Computed values

| compound | space group | system | method | remark | result |
|---|---|---|---|---|---|
| single adsorbed silver atom on (111)-oriented gold strained 3% in biaxial tension | - | - | PBEsol | the same calculation in r2SCAN+rVV10 missed its lab check on metal adatoms | adsorption energy from the free atom (negative if bound) -2.538 eV |
| α-gallium nitride | - | In dopant on a Ga site complexed with a Ga vacancy, Q = -2, S = 1/2, point group ~Cs | DD-PBE0 on HSE06 geometries | - | net spin on all the Ga atoms -0.01 electrons; net spin on all the In atoms 0.00 electrons; net spin on all the N atoms 1.01 electrons |
| gas-phase silylation Pt(CH3)3Cp + SiH4 → Pt(SiH3)(CH3)2Cp + CH4 | - | - | r2SCAN-D4//ωB97X-D3(BJ) | not checked against measurements | reaction enthalpy at 298 K -122.6 kJ/mol |
| reaction ScCp3(g) + 1/2 Si3H8(g) → ScSi(s) + 1/2 cyclo[CH(SiH3)CHCHCHCH](g) + 5/2 CpH(g) | - | - | ωB97M(2) with measured sublimation enthalpies and rev-vdW-DF2's formation energy of the solid | the same calculation in ωB97M-V missed its lab check | reaction enthalpy at 298 K 1.42 eV |
| amorphous oxide with a metal composition of In:Ga:Zn = 1:4:1 | - | O atom (bonded to 1 In and 2 Ga; 3.15 Å from the defect) at an O vacancy holding two H (charge +2; as one H on metal and a hydroxyl; the missing O was bonded to 2 Ga and 1 Zn; nearest metals Ga at 1.8 Å, Ga at 1.9 Å, Zn at 2.6 Å, Ga at 2.9 Å and Ga at 3.7 Å) | r²SCAN | not checked against measurements; a learned potential made the glass; without the cell's charged background, about 0.2 eV higher per unit of positive charge; with the core hole its sign may differ | initial-state O 1s binding-energy shift (relative to its element's mean in the defect-free film) 0.39 eV; initial-state O 1s binding-energy shift (relative to the same atom without the defect) 0.14 eV |
| RhSi (rhodium silicide) | Pnma | Br interstitial, lowest-energy site, Br referenced to gas-phase Br2 | r2SCAN+rVV10 on rescaled r2SCAN geometries | not checked against measurements; the lowest interstitial has a host atom off its site, which may take a high barrier to reach; the small cell strains the interstitial, raising its energy | solution energy (without zero-point energy) 5.48 eV; solution energy (with zero-point energy from r2SCAN) 5.50 eV |
| baddeleyite (zirconium dioxide) | - | Ga dopant on a Zr site complexed with an O vacancy, charge -3, on the O site with 3 Zr at 2.05 to 2.16 Å, atom: Ga with 2 O at 1.89 to 2.46 Å and 1 Zr at 2.75 Å, part of the defect | PBEsol ΔSCF on r2SCAN geometries | such values missed their lab check, which had only other elements | core-level Ga 2p binding-energy shift (relative to Ga on Zr's site at charge -1) -1.20 eV |
| beta-silicon nitride | - | Hf dopant on a Si site complexed with the O interstitial, μ_tot(q = -1) = 1 μB, μ_tot(q = -2) = 0 μB, q = -1 in a metastable atomic configuration | DD-r2SCAN | one charge is never the lowest (negative U); such values missed their lab check | emission width at 0 K (electron capture at charge -1) 0.65 eV; emission width at 0 K (hole capture at charge -2) 0.62 eV |
| gaseous VOF3 | - | name: trifluorooxovanadium | binary-encounter-Bethe (BEB) theory on G0W0 levels//ωB97X-D3(BJ) | not checked against measurements | total electron-impact ionization cross section at 15 eV 0.0460 Å²; total electron-impact ionization cross section at 20 eV 1.16 Å²; total electron-impact ionization cross section at 30 eV 3.54 Å²; total electron-impact ionization cross section at 50 eV 6.14 Å²; total electron-impact ionization cross section at 70 eV 7.29 Å²; total electron-impact ionization cross section at 100 eV 7.88 Å² |
| rock salt ZnO with Na on 4.17% of the cation sites and In on 4.17% of the cation sites | - | stress-free, one quasi-random Zn44Na2In2O48 cell | PBEsol | the same calculation in r2SCAN+rVV10 missed its lab check | energy relative to the wurtzite phase 178.0 meV per formula unit |
| C on Si's site near the interface of nitrided SiO2 on 4H-SiC(11-20) | - | 2.3 Å into the 4H-SiC from interface 1, at a site bonded to 3 C + 1 N | HSE06 | one site in one model | net spin moment (charge state -2) 0.00 μB; length of the C atom's shortest bond, to C (charge state -2) 1.586 Å; intrinsic atomic orbital (IAO) charge of the C atom (charge state -2) -0.25 e |
| ML PtSe2/ML Al2Se3 vdW heterostructure (Al2Se3 in the polar α-In2Se3 phase) | - | cells: 1×1 on 1×1, strained to fit: polar layer, polar-layer dipole: from away (initial) to toward PtSe2 (final) | r2SCAN+rVV10 | not checked against measurements | change in energy 0.22 meV/Å²; change in the electrostatic potential step (vacuum above minus below) 3.973 V; change in the conduction band offset (PtSe2's edge minus the polar layer's) -1.983 eV; change in the mean electrostatic potential at PtSe2's atoms relative to the polar layer's 1.986 V |
| added Ge atom in a-Si2N2O | - | net charge 0, mean of per-cell minimum-energy sites | r²SCAN | not checked against measurements; a learned potential made the glass; the guest binds to a flaw of the glass in some cells | solution energy (against bulk Ge) 1.58 eV; solution energy (against a free Ge atom) -2.30 eV |
| reaction Si2H6* → 2 SiH3* on Co/Si-terminated CoSi(100) precovered with 3.4 CO per nm² | - | supercell area of 1.17 nm² | optB88-vdW//rev-vdW-DF2 | the same calculation in rev-vdW-DF2 missed its lab check on clean surfaces' barriers; it may split as it lands | activation barrier from the adsorbed reactant 0.53 eV |
| Ti diffusion along the Σ7 (21-30)[0001] symmetric tilt grain boundary in hcp Ru | - | - | PBEsol | the same calculation in r2SCAN missed its lab check | activation energy including any defect formation (along [4-510]) 4.10 eV |
| unsupported (101) nanosheet comprising 6 cationic layers of t-Hf0.5Zr0.5O2 (P42/nmc) | - | indexing cell 3.6 × 3.6 × 5.2 Å, Hf–Zr alternating-plane order, bare faces, 1 Ca-for-Hf and 1 O vacancy per 45 Å² cell, dopants in the surface cation layer | one-shot HSE06 on r2SCAN+rVV10 orbitals and geometries | the same calculation in r2SCAN+rVV10 missed its lab check; the doped film is only metastable; the doped film is only metastable with the dopants in the middle; includes a rearrangement of a face with the dopants in the middle | segregation energy from the film's middle (negative if favorable) -1.431 eV per Ca |